Simulation summary

Si₀.₅Ge₀.₅(100)-(2×1) surface, each dimer atom capped by one H, etch step (*Ge)(*GeH)(*Si)SiF + HF(g) + H2O(g) → (*Ge)(*Si)SiF2 + *GeH2 + H2O(g) (HF breaking the Si-Ge dimer bond, with H2O as the proton's relay), initial bond lengths at one Si site: Si–F 1.61 Å, Si–Si 2.36 Å, Si–Ge 2.39 and 2.45 Å, cell area 1.22 nm² by r²SCAN+rVV10 (remark: not checked against measurements; one random arrangement of the alloy) -> co-adsorption energy of both molecules before reaction (negative if bound) -0.90 eV, reaction energy (from the separated reactants to the separated products) -1.53 eV, reaction energy (from the separated reactants to the adsorbed products, before desorption) -1.75 eV, desorption energy of the gaseous product 0.22 eV
α-cristobalite SiO₂(101) with 4.9 Q3 silanols (single Si-OH) per nm², reaction O-AlMe2* + H2O + H2O → O-AlMe(OH)* + CH4 + H2O (co-reactant's ligand exchange; following O-H* + AlMe3 → O-AlMe2* + CH4; the grafted Al is bonded to one O and one OH of the surface), slab model with a 1.63 nm² lateral cell by ωB97M-V//r²SCAN+rVV10 with a CCSD(T) cluster correction (remark: not checked against measurements; other bonds change too) -> co-adsorption energy of both molecules before reaction (negative if bound) -1.29 eV
β-Si3N4(0001) with 6.0 NH2 and 6.0 NH per nm², etch step (*N)2(*NH)Sn(NH2) + HF(g) + H2O(g) → (*N)2(*NH)SnF + H2O(g) + NH3(g) (HF replacing NH2, with H2O as the proton's relay; Sn in place of the reacting Si atom), 1.50 nm² cell by rev-vdW-DF2//r²SCAN+rVV10 (remark: not checked against measurements) -> co-adsorption energy of both molecules before reaction (negative if bound) -1.33 eV, reaction energy (from the separated reactants to the separated products) -0.63 eV, reaction energy (from the separated reactants to the adsorbed products, before desorption) -1.48 eV, desorption energy of both gaseous products 0.86 eV
Si(111):H with one H per top Si, etch step (*Si)SiHF2 + HF(g) + H2O(g) → *SiH + H2O(g) + SiHF3(g) (HF breaking the last Si-Si back bond, with H2O as the proton's relay), periodic surface cell, 1.15 nm² in area by RPBE//r²SCAN+rVV10 (remark: not checked against measurements) -> co-adsorption energy of both molecules before reaction (negative if bound) -0.23 eV, reaction energy (from the separated reactants to the separated products) -1.46 eV, reaction energy (from the separated reactants to the adsorbed products, before desorption) -1.30 eV, desorption energy of both gaseous products -0.16 eV
Ge(100)-(2×1), with one H on each dimer atom, etch step (*Ge)2GeF2 + HF(g) + H2O(g) → (*Ge)GeF3 + *GeH + H2O(g) (HF breaking the Ge-Ge back bond, with H2O as the proton's relay; once the site has reacted with 1 HF), 1.28 nm² cell by RPBE//r²SCAN+rVV10 (remark: not checked against measurements) -> co-adsorption energy of both molecules before reaction (negative if bound) -0.30 eV, reaction energy (from the separated reactants to the separated products) 0.29 eV, reaction energy (from the separated reactants to the adsorbed products, before desorption) 0.27 eV, desorption energy of the gaseous product 0.02 eV
NH₂/NH₃-terminated AlN(0001) (3:1 ratio, all topmost Al sites occupied), etch step *Al + *NH2 + HF(g) + H2O(g) → *Al-F + H2O(g) + NH3(g) (HF turning NH2 into NH3, with H2O as the proton's relay), simulation box with 1.00 nm² in-plane area by HSE06-D3(BJ)//r²SCAN+rVV10 (remark: not checked against measurements; the polar slab has an unscreened field) -> co-adsorption energy of both molecules before reaction (negative if bound) -1.01 eV, reaction energy (from the separated reactants to the separated products) -1.55 eV, reaction energy (from the separated reactants to the adsorbed products, before desorption) 0.35 eV